Calculated properties

Ga2SiO5 in P-1 by a learned potential, harmonic, on a structure that the potential relaxed and DFT didn't → lowest Γ-point optical phonon frequency from a machine-learned potential (negative if imaginary) 118 1/cm, highest Γ-point phonon frequency without LO-TO splitting (machine-learning potential) 1005 1/cm, lowest cell-doubling zone-boundary phonon frequency (MLIP, imaginary modes shown as negative) 74 1/cm, largest imaginary phonon frequency from a machine-learning potential (given as negative, 0 if none) 0 1/cm, MLIP maximum phonon frequency 1083 1/cm, MLIP-predicted mean phonon wavenumber 469 1/cm
Rh5CdZnIn37 in P4 by a learned potential, harmonic, on a structure that the potential relaxed and DFT didn't → lowest Γ-point optical phonon frequency from a machine-learned potential (negative if imaginary) -6 1/cm, highest Γ-point phonon frequency without LO-TO splitting (machine-learning potential) 205 1/cm, lowest cell-doubling zone-boundary phonon frequency (MLIP, imaginary modes shown as negative) -6 1/cm, MLIP maximum phonon frequency 207 1/cm
Ti4WSb in Cmmm by PET-MAD, harmonic (on a structure that the potential relaxed and DFT didn't) → lowest Γ-point optical phonon frequency from a machine-learned potential (negative if imaginary) 99 1/cm, highest Γ-point phonon frequency without LO-TO splitting (machine-learning potential) 290 1/cm, lowest cell-doubling zone-boundary phonon frequency (MLIP, imaginary modes shown as negative) 40 1/cm, largest imaginary phonon frequency from a machine-learning potential (given as negative, 0 if none) 0 1/cm, MLIP maximum phonon frequency 305 1/cm, MLIP-predicted mean phonon wavenumber 189 1/cm
tetragonal Ce1 N1 Pt1 in #129 by a learned potential, harmonic, on a structure that the potential relaxed and DFT didn't → lowest Γ-point optical phonon frequency from a machine-learned potential (negative if imaginary) 46 1/cm, highest Γ-point phonon frequency without LO-TO splitting (machine-learning potential) 546 1/cm, lowest cell-doubling zone-boundary phonon frequency (MLIP, imaginary modes shown as negative) -31 1/cm, largest imaginary phonon frequency from a machine-learning potential (given as negative, 0 if none) -31 1/cm, MLIP maximum phonon frequency 670 1/cm
rhombohedral Na1 O6 Sb1 Sr3 in #167, element: Sb by a learned potential, harmonic, on a structure that the potential relaxed and DFT didn't → lowest Γ-point optical phonon frequency from a machine-learned potential (negative if imaginary) 108 1/cm, highest Γ-point phonon frequency without LO-TO splitting (machine-learning potential) 659 1/cm, lowest cell-doubling zone-boundary phonon frequency (MLIP, imaginary modes shown as negative) 76 1/cm, largest imaginary phonon frequency from a machine-learning potential (given as negative, 0 if none) 0 1/cm, MLIP maximum phonon frequency 670 1/cm, MLIP-predicted mean phonon wavenumber 303 1/cm
monoclinic H3 Ni2 Ta2 in #8, element: H by a learned potential, harmonic, on a structure that the potential relaxed and DFT didn't → lowest Γ-point optical phonon frequency from a machine-learned potential (negative if imaginary) 96 1/cm, highest Γ-point phonon frequency without LO-TO splitting (machine-learning potential) 1649 1/cm, lowest cell-doubling zone-boundary phonon frequency (MLIP, imaginary modes shown as negative) 52 1/cm, largest imaginary phonon frequency from a machine-learning potential (given as negative, 0 if none) 0 1/cm, MLIP maximum phonon frequency 1660 1/cm, MLIP-predicted mean phonon wavenumber 661 1/cm
orthorhombic Cs1 Se3 Y1 Zn1 in #63, element: Cs by a learned potential, harmonic, on a structure that the potential relaxed and DFT didn't → lowest Γ-point optical phonon frequency from a machine-learned potential (negative if imaginary) 39 1/cm, highest Γ-point phonon frequency without LO-TO splitting (machine-learning potential) 245 1/cm, lowest cell-doubling zone-boundary phonon frequency (MLIP, imaginary modes shown as negative) 22 1/cm, largest imaginary phonon frequency from a machine-learning potential (given as negative, 0 if none) 0 1/cm, MLIP maximum phonon frequency 256 1/cm, MLIP-predicted mean phonon wavenumber 128 1/cm
Rh2ZrIn in Fm-3m by a learned potential, harmonic, on a structure that the potential relaxed and DFT didn't → lowest Γ-point optical phonon frequency from a machine-learned potential (negative if imaginary) 138 1/cm, highest Γ-point phonon frequency without LO-TO splitting (machine-learning potential) 197 1/cm, lowest cell-doubling zone-boundary phonon frequency (MLIP, imaginary modes shown as negative) 94 1/cm, largest imaginary phonon frequency from a machine-learning potential (given as negative, 0 if none) -26 1/cm, MLIP maximum phonon frequency 219 1/cm
monoclinic B1 C1 Th1 in #12 by PET-MAD, harmonic, on a structure that the potential relaxed and DFT didn't → lowest Γ-point optical phonon frequency from a machine-learned potential (negative if imaginary) 98 1/cm, highest Γ-point phonon frequency without LO-TO splitting (machine-learning potential) 1271 1/cm, lowest cell-doubling zone-boundary phonon frequency (MLIP, imaginary modes shown as negative) 64 1/cm, largest imaginary phonon frequency from a machine-learning potential (given as negative, 0 if none) 0 1/cm, MLIP maximum phonon frequency 1271 1/cm, MLIP-predicted mean phonon wavenumber 395 1/cm
Li4PdPt3H4 in P4/mmm, element: H by a learned potential, harmonic, on a structure that the potential relaxed and DFT didn't → lowest Γ-point optical phonon frequency from a machine-learned potential (negative if imaginary) 77 1/cm, highest Γ-point phonon frequency without LO-TO splitting (machine-learning potential) 1481 1/cm, lowest cell-doubling zone-boundary phonon frequency (MLIP, imaginary modes shown as negative) 48 1/cm, largest imaginary phonon frequency from a machine-learning potential (given as negative, 0 if none) 0 1/cm, MLIP maximum phonon frequency 1707 1/cm, MLIP-predicted mean phonon wavenumber 506 1/cm
KTaTe2 in R3m, element: Te by a learned potential, harmonic, on a structure that the potential relaxed and DFT didn't → lowest Γ-point optical phonon frequency from a machine-learned potential (negative if imaginary) 100 1/cm, highest Γ-point phonon frequency without LO-TO splitting (machine-learning potential) 223 1/cm, lowest cell-doubling zone-boundary phonon frequency (MLIP, imaginary modes shown as negative) 29 1/cm, largest imaginary phonon frequency from a machine-learning potential (given as negative, 0 if none) 0 1/cm, MLIP maximum phonon frequency 223 1/cm, MLIP-predicted mean phonon wavenumber 133 1/cm
trigonal Al1 Na1 O8 Si3 in #143, element: Na by a learned potential, harmonic, on a structure that the potential relaxed and DFT didn't → lowest Γ-point optical phonon frequency from a machine-learned potential (negative if imaginary) 92 1/cm, highest Γ-point phonon frequency without LO-TO splitting (machine-learning potential) 1250 1/cm, lowest cell-doubling zone-boundary phonon frequency (MLIP, imaginary modes shown as negative) -25 1/cm, largest imaginary phonon frequency from a machine-learning potential (given as negative, 0 if none) -25 1/cm, MLIP maximum phonon frequency 1330 1/cm
hexagonal Ag1 S1 in #187 by PET-MAD, harmonic (on a structure that the potential relaxed and DFT didn't) → lowest Γ-point optical phonon frequency from a machine-learned potential (negative if imaginary) -30 1/cm, highest Γ-point phonon frequency without LO-TO splitting (machine-learning potential) 469 1/cm, lowest cell-doubling zone-boundary phonon frequency (MLIP, imaginary modes shown as negative) -53 1/cm, largest imaginary phonon frequency from a machine-learning potential (given as negative, 0 if none) -53 1/cm, MLIP maximum phonon frequency 469 1/cm
tetragonal Ca1 Cu1 H2 in #123 by PET-OMAD, harmonic (on a structure that the potential relaxed and DFT didn't) → lowest Γ-point optical phonon frequency from a machine-learned potential (negative if imaginary) 177 1/cm, highest Γ-point phonon frequency without LO-TO splitting (machine-learning potential) 1076 1/cm, lowest cell-doubling zone-boundary phonon frequency (MLIP, imaginary modes shown as negative) -42 1/cm, largest imaginary phonon frequency from a machine-learning potential (given as negative, 0 if none) -42 1/cm, MLIP maximum phonon frequency 1079 1/cm
trigonal Bi1 Cl3 in #147 by a learned potential, harmonic, on a structure that the potential relaxed and DFT didn't → lowest Γ-point optical phonon frequency from a machine-learned potential (negative if imaginary) 57 1/cm, highest Γ-point phonon frequency without LO-TO splitting (machine-learning potential) 302 1/cm, lowest cell-doubling zone-boundary phonon frequency (MLIP, imaginary modes shown as negative) 20 1/cm, largest imaginary phonon frequency from a machine-learning potential (given as negative, 0 if none) 0 1/cm, MLIP maximum phonon frequency 322 1/cm, MLIP-predicted mean phonon wavenumber 147 1/cm
tetragonal H2 Ni1 Ta2 in #82, element: H by a learned potential, harmonic, on a structure that the potential relaxed and DFT didn't → lowest Γ-point optical phonon frequency from a machine-learned potential (negative if imaginary) 82 1/cm, highest Γ-point phonon frequency without LO-TO splitting (machine-learning potential) 1492 1/cm, lowest cell-doubling zone-boundary phonon frequency (MLIP, imaginary modes shown as negative) 71 1/cm, largest imaginary phonon frequency from a machine-learning potential (given as negative, 0 if none) 0 1/cm, MLIP maximum phonon frequency 1494 1/cm, MLIP-predicted mean phonon wavenumber 599 1/cm
orthorhombic Ba3 Ge4 in #71 by a learned potential, harmonic, on a structure that the potential relaxed and DFT didn't → lowest Γ-point optical phonon frequency from a machine-learned potential (negative if imaginary) -32 1/cm, highest Γ-point phonon frequency without LO-TO splitting (machine-learning potential) 224 1/cm, lowest cell-doubling zone-boundary phonon frequency (MLIP, imaginary modes shown as negative) -69 1/cm, largest imaginary phonon frequency from a machine-learning potential (given as negative, 0 if none) -69 1/cm, MLIP maximum phonon frequency 225 1/cm
cubic Gd1 H3 W1 in #221, element: H by a learned potential, harmonic, on a structure that the potential relaxed and DFT didn't → lowest Γ-point optical phonon frequency from a machine-learned potential (negative if imaginary) -358 1/cm, highest Γ-point phonon frequency without LO-TO splitting (machine-learning potential) 1936 1/cm, lowest cell-doubling zone-boundary phonon frequency (MLIP, imaginary modes shown as negative) -458 1/cm, largest imaginary phonon frequency from a machine-learning potential (given as negative, 0 if none) -458 1/cm, MLIP maximum phonon frequency 2149 1/cm
monoclinic Cl2 H2 Hg1 O1 in #4 by a learned potential, harmonic, on a structure that the potential relaxed and DFT didn't → lowest Γ-point optical phonon frequency from a machine-learned potential (negative if imaginary) 28 1/cm, highest Γ-point phonon frequency without LO-TO splitting (machine-learning potential) 3760 1/cm, lowest cell-doubling zone-boundary phonon frequency (MLIP, imaginary modes shown as negative) 11 1/cm, largest imaginary phonon frequency from a machine-learning potential (given as negative, 0 if none) 0 1/cm, MLIP maximum phonon frequency 3764 1/cm, MLIP-predicted mean phonon wavenumber 689 1/cm
CaZn2Ge2 in I4/mmm, element: Ca by PET-MAD, harmonic, on a structure that the potential relaxed and DFT didn't → lowest Γ-point optical phonon frequency from a machine-learned potential (negative if imaginary) -57 1/cm, highest Γ-point phonon frequency without LO-TO splitting (machine-learning potential) 236 1/cm, lowest cell-doubling zone-boundary phonon frequency (MLIP, imaginary modes shown as negative) -47 1/cm, largest imaginary phonon frequency from a machine-learning potential (given as negative, 0 if none) -57 1/cm, MLIP maximum phonon frequency 241 1/cm
La6B2N7 in C2/m by a learned potential, harmonic, on a structure that the potential relaxed and DFT didn't → lowest Γ-point optical phonon frequency from a machine-learned potential (negative if imaginary) 84 1/cm, highest Γ-point phonon frequency without LO-TO splitting (machine-learning potential) 1068 1/cm, lowest cell-doubling zone-boundary phonon frequency (MLIP, imaginary modes shown as negative) 50 1/cm, largest imaginary phonon frequency from a machine-learning potential (given as negative, 0 if none) 0 1/cm, MLIP maximum phonon frequency 1068 1/cm, MLIP-predicted mean phonon wavenumber 340 1/cm
gamma-ZrH in P42/mmc, element: H by a learned potential, harmonic, on a structure that the potential relaxed and DFT didn't → lowest Γ-point optical phonon frequency from a machine-learned potential (negative if imaginary) 150 1/cm, highest Γ-point phonon frequency without LO-TO splitting (machine-learning potential) 1358 1/cm, lowest cell-doubling zone-boundary phonon frequency (MLIP, imaginary modes shown as negative) 74 1/cm, largest imaginary phonon frequency from a machine-learning potential (given as negative, 0 if none) 0 1/cm, MLIP maximum phonon frequency 1364 1/cm, MLIP-predicted mean phonon wavenumber 710 1/cm
ZrV2H4 in Fd-3m, element: H by a learned potential, harmonic, on a structure that the potential relaxed and DFT didn't → lowest Γ-point optical phonon frequency from a machine-learned potential (negative if imaginary) 154 1/cm, highest Γ-point phonon frequency without LO-TO splitting (machine-learning potential) 1630 1/cm, lowest cell-doubling zone-boundary phonon frequency (MLIP, imaginary modes shown as negative) 99 1/cm, largest imaginary phonon frequency from a machine-learning potential (given as negative, 0 if none) 0 1/cm, MLIP maximum phonon frequency 1630 1/cm, MLIP-predicted mean phonon wavenumber 844 1/cm
cubic Na3 O4 P1 in #198 by PET-MAD, harmonic, on a structure that the potential relaxed and DFT didn't → lowest Γ-point optical phonon frequency from a machine-learned potential (negative if imaginary) -98 1/cm, highest Γ-point phonon frequency without LO-TO splitting (machine-learning potential) 1097 1/cm, lowest cell-doubling zone-boundary phonon frequency (MLIP, imaginary modes shown as negative) -97 1/cm, largest imaginary phonon frequency from a machine-learning potential (given as negative, 0 if none) -98 1/cm, MLIP maximum phonon frequency 1118 1/cm
hexagonal As1 K1 Sr1 in #194, element: Sr by a learned potential, harmonic, on a structure that the potential relaxed and DFT didn't → lowest Γ-point optical phonon frequency from a machine-learned potential (negative if imaginary) 89 1/cm, highest Γ-point phonon frequency without LO-TO splitting (machine-learning potential) 165 1/cm, lowest cell-doubling zone-boundary phonon frequency (MLIP, imaginary modes shown as negative) 31 1/cm, largest imaginary phonon frequency from a machine-learning potential (given as negative, 0 if none) 0 1/cm, MLIP maximum phonon frequency 185 1/cm, MLIP-predicted mean phonon wavenumber 113 1/cm
tetragonal Ge1 Hf1 S1 in #129, element: Ge by a learned potential, harmonic, on a structure that the potential relaxed and DFT didn't → lowest Γ-point optical phonon frequency from a machine-learned potential (negative if imaginary) 94 1/cm, highest Γ-point phonon frequency without LO-TO splitting (machine-learning potential) 314 1/cm, lowest cell-doubling zone-boundary phonon frequency (MLIP, imaginary modes shown as negative) 53 1/cm, largest imaginary phonon frequency from a machine-learning potential (given as negative, 0 if none) 0 1/cm, MLIP maximum phonon frequency 328 1/cm, MLIP-predicted mean phonon wavenumber 202 1/cm
monoclinic Cs3 Ga2 In1 S6 in #15 by a learned potential, harmonic, on a structure that the potential relaxed and DFT didn't → lowest Γ-point optical phonon frequency from a machine-learned potential (negative if imaginary) 24 1/cm, highest Γ-point phonon frequency without LO-TO splitting (machine-learning potential) 384 1/cm, lowest cell-doubling zone-boundary phonon frequency (MLIP, imaginary modes shown as negative) 12 1/cm, largest imaginary phonon frequency from a machine-learning potential (given as negative, 0 if none) 0 1/cm, MLIP maximum phonon frequency 387 1/cm, MLIP-predicted mean phonon wavenumber 168 1/cm
rhombohedral F6 K1 O5 Ta3 in #155 by a learned potential, harmonic, on a structure that the potential relaxed and DFT didn't → lowest Γ-point optical phonon frequency from a machine-learned potential (negative if imaginary) 82 1/cm, highest Γ-point phonon frequency without LO-TO splitting (machine-learning potential) 904 1/cm, lowest cell-doubling zone-boundary phonon frequency (MLIP, imaginary modes shown as negative) -30 1/cm, largest imaginary phonon frequency from a machine-learning potential (given as negative, 0 if none) -43 1/cm, MLIP maximum phonon frequency 925 1/cm
tetragonal Nd2 O5 Se2 Ti2 in #139 by a learned potential, harmonic, on a structure that the potential relaxed and DFT didn't → lowest Γ-point optical phonon frequency from a machine-learned potential (negative if imaginary) 57 1/cm, highest Γ-point phonon frequency without LO-TO splitting (machine-learning potential) 838 1/cm, lowest cell-doubling zone-boundary phonon frequency (MLIP, imaginary modes shown as negative) 33 1/cm, largest imaginary phonon frequency from a machine-learning potential (given as negative, 0 if none) 0 1/cm, MLIP maximum phonon frequency 933 1/cm, MLIP-predicted mean phonon wavenumber 286 1/cm
triclinic Cl1 I1 O6 Y2 in #1, element: I by a learned potential, harmonic, on a structure that the potential relaxed and DFT didn't → lowest Γ-point optical phonon frequency from a machine-learned potential (negative if imaginary) 105 1/cm, highest Γ-point phonon frequency without LO-TO splitting (machine-learning potential) 797 1/cm, lowest cell-doubling zone-boundary phonon frequency (MLIP, imaginary modes shown as negative) -8 1/cm, MLIP maximum phonon frequency 850 1/cm
orthorhombic La1 O9 P3 in #52 by a learned potential, harmonic, on a structure that the potential relaxed and DFT didn't → lowest Γ-point optical phonon frequency from a machine-learned potential (negative if imaginary) -37 1/cm, highest Γ-point phonon frequency without LO-TO splitting (machine-learning potential) 1380 1/cm, lowest cell-doubling zone-boundary phonon frequency (MLIP, imaginary modes shown as negative) -52 1/cm, largest imaginary phonon frequency from a machine-learning potential (given as negative, 0 if none) -52 1/cm, MLIP maximum phonon frequency 1381 1/cm
hexagonal Al1 Au1 Nb1 in #194 by PET-MAD, harmonic (on a structure that the potential relaxed and DFT didn't) → lowest Γ-point optical phonon frequency from a machine-learned potential (negative if imaginary) 63 1/cm, highest Γ-point phonon frequency without LO-TO splitting (machine-learning potential) 319 1/cm, lowest cell-doubling zone-boundary phonon frequency (MLIP, imaginary modes shown as negative) 9 1/cm, largest imaginary phonon frequency from a machine-learning potential (given as negative, 0 if none) 0 1/cm, MLIP maximum phonon frequency 334 1/cm, MLIP-predicted mean phonon wavenumber 169 1/cm